Calculated properties

Sr2Pt2Cd intermetallic (space group Immm) was studied in DFT-r2SCAN, where its solar-weighted absorptance of a planar surface equals 47 %, its −ε′/ε″ (633 nm) equals 0.06, its R(633 nm) equals 42 %, its luminous transmittance in daylight (10 nm film) equals 38 %, its difference in reflectivity between polarization directions at a wavelength of 633 nm equals 28 points and its second-largest principal plasma energy ħω_p as a fraction of the largest equals 0.98. Within DFT-r2SCAN, Pd6In2B (palladium indium boride) (space group Fm-3m) is found to have a solar-weighted absorptance of a planar surface of 36 %, a −ε′/ε″ (633 nm) of 0.65, a R(633 nm) of 68 % and a luminous transmittance in daylight (10 nm film) of 28 %. LuIn3 intermetallic (space group Pm-3m) was studied in DFT-r2SCAN, where its solar-weighted absorptance of a planar surface equals 27 %, its −ε′/ε″ (532 nm) equals 0.95, its R(532 nm) equals 73 %, its luminous transmittance in daylight (10 nm film) equals 16 % and its difference in reflectivity between polarization directions at a wavelength of 532 nm equals 0 points. Within DFT-r2SCAN, BaAl3Si (barium aluminum silicide) (space group I4mm) is found to have a solar-weighted absorptance of a planar surface of 42 %, a −ε′/ε″ (250 nm) of 1.41, a R(250 nm) of 69 %, a luminous transmittance in daylight (10 nm film) of 16 %, a difference in reflectivity between polarization directions at a wavelength of 250 nm of 1 points and a second-largest principal plasma energy ħω_p as a fraction of the largest of 1. BaHg2In6 (space group P4/mmm) was studied in r2SCAN+rVV10, where its solar-weighted absorptance of a planar surface equals 19 %, its −ε′/ε″ (633 nm) equals 1.28, its R(633 nm) equals 82 %, its luminous transmittance in daylight (10 nm film) equals 16 %, its difference in reflectivity between polarization directions at a wavelength of 633 nm equals 10 points and its second-largest principal plasma energy ħω_p as a fraction of the largest equals 1. Within DFT-r2SCAN, Li2CaTl intermetallic (space group Fm-3m) is found to have a solar-weighted absorptance of a planar surface of 52 %, a −ε′/ε″ (350 nm) of 0.06, a R(350 nm) of 45 %, a luminous transmittance in daylight (10 nm film) of 30 %, a difference in reflectivity between polarization directions at a wavelength of 350 nm of 0 points and a second-largest principal plasma energy ħω_p as a fraction of the largest of 1. Hf3CTe (space group Cmcm) was studied in DFT-r2SCAN, where its solar-weighted absorptance of a planar surface equals 46 %, its −ε′/ε″ (633 nm) equals 0.00, its R(633 nm) equals 51 % and its light transmittance τ_v for a 10-nm-thick layer equals 29 %. Within DFT-r2SCAN, BaInGa intermetallic (space group C2/m) is found to have a solar-weighted absorptance of a planar surface of 43 %, a −ε′/ε″ (532 nm) of 0.09, a R(532 nm) of 59 %, a luminous transmittance in daylight (10 nm film) of 16 % and a difference in reflectivity between polarization directions at a wavelength of 532 nm of 3 points. Na2BaCu3P3 (sodium barium copper phosphide) (space group P-6m2) was studied in r2SCAN+rVV10, where its solar-weighted absorptance of a planar surface equals 54 %, its −ε′/ε″ (633 nm) equals 0.00 and its R(633 nm) equals 39 %. Within r2SCAN+rVV10, MgCuGe (magnesium copper germanide) (space group Pnma) is found to have a solar-weighted absorptance of a planar surface of 40 %, a −ε′/ε″ (633 nm) of 0.09, a R(633 nm) of 47 %, a luminous transmittance in daylight (10 nm film) of 31 %, a difference in reflectivity between polarization directions at a wavelength of 633 nm of 29 points and an average interband ε_2 from 800 to 2500 nm of 33.4. LuMgPd2 intermetallic (space group P4/mmm) was studied in DFT-r2SCAN, where its solar-weighted absorptance of a planar surface equals 31 %, its −ε′/ε″ (633 nm) equals 0.82, its R(633 nm) equals 62 %, its luminous transmittance in daylight (10 nm film) equals 43 %, its difference in reflectivity between polarization directions at a wavelength of 633 nm equals 26 points and its average interband ε_2 from 800 to 2500 nm equals 23.9. Within DFT-r2SCAN, PtInAl intermetallic (space group R-3m) is found to have a solar-weighted absorptance of a planar surface of 22 %, a −ε′/ε″ (633 nm) of 3.05, a R(633 nm) of 86 %, a luminous transmittance in daylight (10 nm film) of 56 %, a difference in reflectivity between polarization directions at a wavelength of 633 nm of 2 points and a second-largest principal plasma energy ħω_p as a fraction of the largest of 1. Within DFT-r2SCAN, Li2MgPd intermetallic (space group Fm-3m) is found to have a solar-weighted absorptance of a planar surface of 19 %, a −ε′/ε″ (633 nm) of 2.90, a R(633 nm) of 86 %, a luminous transmittance in daylight (10 nm film) of 49 %, a difference in reflectivity between polarization directions at a wavelength of 633 nm of 0 points and a second-largest principal plasma energy ħω_p as a fraction of the largest of 1. LiMgPt intermetallic (space group F-43m) was studied in DFT-r2SCAN, where its solar-weighted absorptance of a planar surface equals 39 %, its −ε′/ε″ (633 nm) equals 0.10, its R(633 nm) equals 52 %, its luminous transmittance in daylight (10 nm film) equals 26 %, its difference in reflectivity between polarization directions at a wavelength of 633 nm equals 0 points and its average interband ε_2 from 800 to 2500 nm equals 14.2. Sr3Pt intermetallic (space group Cmcm) was studied in DFT-r2SCAN, where its solar-weighted absorptance of a planar surface equals 42 %, its −ε′/ε″ (633 nm) equals 0.71, its R(633 nm) equals 60 %, its luminous transmittance in daylight (10 nm film) equals 53 %, its difference in reflectivity between polarization directions at a wavelength of 633 nm equals 8 points and its average interband ε_2 from 800 to 2500 nm equals 30.8. Ca2GaSiC6 (space group R3m) was studied in DFT-r2SCAN, where its solar-weighted absorptance of a planar surface equals 55 %, its −ε′/ε″ (800 nm) equals 0.00, its R(800 nm) equals 38 %, its luminous transmittance in daylight (10 nm film) equals 47 % and its difference in reflectivity between polarization directions at a wavelength of 800 nm equals 21 points. Within DFT-r2SCAN, Li8Pt4GaSb3 (lithium platinum gallium antimonide) (space group P-43m) is found to have a solar-weighted absorptance of a planar surface of 31 %, a −ε′/ε″ (633 nm) of 2.61, a R(633 nm) of 80 %, a luminous transmittance in daylight (10 nm film) of 72 %, a difference in reflectivity between polarization directions at a wavelength of 633 nm of 0 points and a second-largest principal plasma energy ħω_p as a fraction of the largest of 1. Within DFT-r2SCAN, Pt2PdSi (space group I4/mcm) is found to have a solar-weighted absorptance of a planar surface of 42 %, a −ε′/ε″ (633 nm) of 0.00, a R(633 nm) of 57 %, a luminous transmittance in daylight (10 nm film) of 18 %, a difference in reflectivity between polarization directions at a wavelength of 633 nm of 4 points and an average interband ε_2 from 800 to 2500 nm of 40.3. BaCd2Pb2 intermetallic (space group I4/mmm) was studied in DFT-r2SCAN, where its solar-weighted absorptance of a planar surface equals 37 %, its −ε′/ε″ (532 nm) equals 0.25, its R(532 nm) equals 56 %, its luminous transmittance in daylight (10 nm film) equals 27 % and its difference in reflectivity between polarization directions at a wavelength of 532 nm equals 4 points. Chevrel LiMo6S8 was studied in DFT-r2SCAN, where its solar-weighted absorptance of a planar surface equals 61 %, its luminous transmittance in daylight (200 nm film) equals 0.0 %, its second-largest principal plasma energy ħω_p as a fraction of the largest equals 0.84, its R(555 nm) equals 38 %, its −ε′/ε″ (555 nm) equals 0.00 and its difference in reflectivity between polarization directions at a wavelength of 555 nm equals 4 points. KAs8 (potassium arsenide) (space group P-3m1) was studied in DFT-r2SCAN, where its solar-weighted absorptance of a planar surface equals 47 %, its −ε′/ε″ (633 nm) equals 0.00, its R(633 nm) equals 57 %, its luminous transmittance in daylight (10 nm film) equals 26 %, its difference in reflectivity between polarization directions at a wavelength of 633 nm equals 21 points and its average interband ε_2 from 800 to 2500 nm equals 21.8. Within DFT-r2SCAN, ScRh6P4 (scandium rhodium phosphide) (space group P-6) is found to have a solar-weighted absorptance of a planar surface of 49 %, a −ε′/ε″ (450 nm) of 0.00, a R(450 nm) of 48 % and a difference in reflectivity between polarization directions at a wavelength of 450 nm of 9 points. KTl2 (space group P63/mmc) was studied in DFT-r2SCAN, where its solar-weighted absorptance of a planar surface equals 28 %, its −ε′/ε″ (800 nm) equals 0.83, its R(800 nm) equals 71 %, its luminous transmittance in daylight (10 nm film) equals 39 %, its difference in reflectivity between polarization directions at a wavelength of 800 nm equals 1 points and its second-largest principal plasma energy ħω_p as a fraction of the largest equals 1. Within DFT-r2SCAN, La2TeI2 (space group R-3m) is found to have a solar-weighted absorptance of a planar surface of 64 %, a −ε′/ε″ (633 nm) of 0.06, a R(633 nm) of 29 %, a difference in reflectivity between polarization directions at a wavelength of 633 nm of 6 points and a second-largest principal plasma energy ħω_p as a fraction of the largest of 1.